With DFT-PBE, we obtain for InAlO3 [C2/m] a minimum interatomic distance of 1.769 Å.